Simulation summary

transition-state theory on rev-vdW-DF2//r²SCAN+rVV10 run on Si(100)-(2×1), with one H on each dimer atom, reaction Si-H* + GaMe3 → Si-Me* + GaHMe2 (ligand's swap with surface hydrogen), 1.18 nm² cell (remark: not checked against measurements) finished: log_10 r for barrier crossing from the gas phase (r in s⁻¹ per unoccupied site, p = 1 Torr, T = 100 °C) = -9.4, log_10 r for barrier crossing from the gas phase (r in s⁻¹ per unoccupied site, p = 1 Torr, T = 200 °C) = -7.4, log_10 r for barrier crossing from the gas phase (r in s⁻¹ per unoccupied site, p = 1 Torr, T = 300 °C) = -6.1, log_10 r for barrier crossing from the gas phase (r in s⁻¹ per unoccupied site, p = 1 Torr, T = 400 °C) = -5.2, decadic logarithm of the unimolecular rate constant (s⁻¹) for reaction of the adsorbed complex at 100 °C = -3.4, decadic logarithm of the unimolecular rate constant (s⁻¹) for reaction of the adsorbed complex at 200 °C = -0.3
transition-state theory on ωB97M-V//r²SCAN+rVV10 run on hydroxylated rutile SnO2 (110) surface with terminal and bridging OH densities of 4.7 and 4.7 nm⁻² respectively, reaction O-H* + Si2Cl6 → O-Si(SiCl3)Cl2* + HCl (first ligand exchange; SiCl3 = trichlorosilyl), A = 1.29 nm² per surface cell (remark: r2SCAN+rVV10 missed its lab check on barriers; a barrierless path may exist; sensitive to the slab's thickness) finished: lg(r/s⁻¹) per free surface site, gas → TS, 1 Torr, 100 °C = 1.8, lg(r/s⁻¹) per free surface site, gas → TS, 1 Torr, 200 °C = 1.3, lg(r/s⁻¹) per free surface site, gas → TS, 1 Torr, 300 °C = 1.0, lg(r/s⁻¹) per free surface site, gas → TS, 1 Torr, 400 °C = 0.8, log k (base 10, s⁻¹) referenced to the adsorbed state, T = 100 °C = 7.5, log k (base 10, s⁻¹) referenced to the adsorbed state, T = 200 °C = 8.3
transition-state theory on ωB97M-V//r²SCAN+rVV10 run on hydroxylated wurtzite ZnO(0001) surface with a bridging OH density of 5.6 nm⁻², reaction O-In(acac)2* + H2O → O-In(OH)(acac)* + Hacac (co-reactant's ligand exchange; following O-H* + In(acac)3 → O-In(acac)2* + Hacac; the grafted In is bonded to one O and one OH of the surface), A = 1.08 nm² per surface cell (remark: r2SCAN+rVV10 missed its lab check on barriers; a lower path may exist; the polar slab has an unscreened field; the products lie above the transition state) finished: lg(r/s⁻¹) per free surface site, gas → TS, 1 Torr, 200 °C = 2.2, lg(r/s⁻¹) per free surface site, gas → TS, 1 Torr, 300 °C = 2.1, lg(r/s⁻¹) per free surface site, gas → TS, 1 Torr, 400 °C = 2.0, log10(k/s⁻¹) from an intermediate at 100 °C = -0.1, log10(k/s⁻¹) from an intermediate at 200 °C = 2.8, log10(k/s⁻¹) from an intermediate at 300 °C = 4.6
transition-state theory on rev-vdW-DF2//r²SCAN+rVV10 run on β-Si3N4(0001) surface with 6.0 NH2/nm² and 6.0 NH/nm², reaction Si-N-H* + AlMe3 → Si-N-AlMe2* + CH4 (next cycle's ligand exchange; following N-H* + SiCl4 → N-SiCl3* + HCl and then N-SiCl3* + NH3 → N-SiCl2(NH2)* + HCl and then N-SiCl2(NH2)* + NH3 → N-SiCl(NH2)2* + HCl and then N-SiCl(NH2)2* + NH3 → N-Si(NH2)3* + HCl; the grafted Si is bonded to one NH of the surface), in-plane supercell area of 1.50 nm² (remark: r2SCAN+rVV10 missed its lab check on barriers) finished: log_10 r for barrier crossing from the gas phase (r in s⁻¹ per unoccupied site, p = 1 Torr, T = 300 °C) = 1.7, log_10 r for barrier crossing from the gas phase (r in s⁻¹ per unoccupied site, p = 1 Torr, T = 400 °C) = 1.4, decadic logarithm of the unimolecular rate constant (s⁻¹) for reaction of the adsorbed complex at 100 °C = -2.8, decadic logarithm of the unimolecular rate constant (s⁻¹) for reaction of the adsorbed complex at 200 °C = 0.3, decadic logarithm of the unimolecular rate constant (s⁻¹) for reaction of the adsorbed complex at 300 °C = 2.3, decadic logarithm of the unimolecular rate constant (s⁻¹) for reaction of the adsorbed complex at 400 °C = 3.7
transition-state theory on rev-vdW-DF2//r²SCAN+rVV10 run on α-cristobalite SiO2(101) with 4.9 single silanols per nm², reaction O-WF5* + MeNH2 → O-WF4(NHMe)* + HF (co-reactant's ligand exchange; following O-H* + WF6 → O-WF5* + HF; the grafted W is bonded to one O of the surface), 1.63 nm² cell (remark: r2SCAN+rVV10 missed its lab check on barriers; a higher saddle may lie on the way) finished: log_10 r for barrier crossing from the gas phase (r in s⁻¹ per unoccupied site, p = 1 Torr, T = 100 °C) = -0.2, log_10 r for barrier crossing from the gas phase (r in s⁻¹ per unoccupied site, p = 1 Torr, T = 200 °C) = 0.0, log_10 r for barrier crossing from the gas phase (r in s⁻¹ per unoccupied site, p = 1 Torr, T = 300 °C) = 0.2, log_10 r for barrier crossing from the gas phase (r in s⁻¹ per unoccupied site, p = 1 Torr, T = 400 °C) = 0.4, decadic logarithm of the unimolecular rate constant (s⁻¹) for reaction of the adsorbed complex at 100 °C = 2.0, decadic logarithm of the unimolecular rate constant (s⁻¹) for reaction of the adsorbed complex at 200 °C = 4.6
transition-state theory on r²SCAN+rVV10 run on Ge(100)-(2×1), with one I on each dimer atom, etch step (*Ge)2(*GeI)GeI + HF(g) → (*Ge)2(*GeI)GeF + HI(g) (HF replacing I), 1.28 nm² cell (remark: this method missed its lab check on barriers) finished: log10 of the pseudo-first-order rate constant in s⁻¹ per free site, from the gas at 1 Torr and 25 °C = -11.8, log10 of the pseudo-first-order rate constant in s⁻¹ per free site, from the gas at 1 Torr and 250 °C = -5.4, log10 of the pseudo-first-order rate constant in s⁻¹ per free site, from the gas at 1 Torr and 600 °C = -1.9, common logarithm of the elementary-step rate constant in s⁻¹ at 25 °C, referenced to the adsorbed state = -6.6, common logarithm of the elementary-step rate constant in s⁻¹ at 250 °C, referenced to the adsorbed state = 1.1
transition-state theory on rev-vdW-DF2//r²SCAN+rVV10 run on 2×1-reconstructed diamond(001) surface, otherwise fully H-terminated, reaction H(g) + SiH2Cl* → SiH2* + HCl(g) (abstraction by a radical) at a surface C atom, next to an H-covered C atom, in-plane cell area 1.01 nm² (remark: r2SCAN+rVV10 missed its lab check on barriers) finished: lg(r/s⁻¹) per free surface site, gas → TS, 1 Torr, 700 °C = 3.8, lg(r/s⁻¹) per free surface site, gas → TS, 1 Torr, 900 °C = 4.1, lg(r/s⁻¹) per free surface site, gas → TS, 1 Torr, 1100 °C = 4.3
transition-state theory on RPBE//r²SCAN+rVV10 run on otherwise H-covered 2×1 surface of 3C-SiC(001), reaction SiF4(g) → SiF3* + F* (dissociative adsorption) at the two atoms of one dimer (bare Si and bare Si), A = 1.52 nm² per surface cell (remark: r2SCAN+rVV10 missed its lab check on barriers) finished: lg(r/s⁻¹) per free surface site, gas → TS, 1 Torr, 1100 °C = 0.1, lg(r/s⁻¹) per free surface site, gas → TS, 1 Torr, 1350 °C = 0.5, lg(r/s⁻¹) per free surface site, gas → TS, 1 Torr, 1600 °C = 0.9